First-principles data

PBEsol ΔSCF on HSE06 geometries run on HfO2/N-incorporated SiO2 on (001) silicon, mean line of the regular Si atoms inside the amorphous SiO2 on the channel's upper face in a stack (remark: one small model of the interface; includes this model's interface dipole) finished: Si 2p core-electron binding energy (CEBE) from the Si VBM, with one-line calibration to experiment = 102.93 eV
PBEsol ΔSCF on r2SCAN geometries run on amorphous SiO2 between TiN(001) electrodes with 1.7 more O per nm², Si atom (bonded to 4 O at 1.61 to 1.65 Å; 3.6 Å into the amorphous SiO2 from the electrode's outer plane) in a stack (remark: atoms' shifts narrowly missed their lab check; one small model of the interface; the oxide's binding energies are probably too high) finished: Fermi-level-referenced Si 2p binding energy (calibrated with one measured line) = 102.94 eV
r2SCAN ΔSCF run on Ru(0001)/a-SiO2/Ru(0001) stack with 1.1 extra O atoms per nm², Si atom (bonded to 4 O at 1.60 to 1.63 Å; 5.5 Å into the amorphous SiO2 from the electrode's outer plane) in a stack (remark: atoms' shifts narrowly missed their lab check; one small model of the interface; the oxide's binding energies are probably too high) finished: Fermi-level-referenced Si 2p binding energy (calibrated with one measured line) = 103.47 eV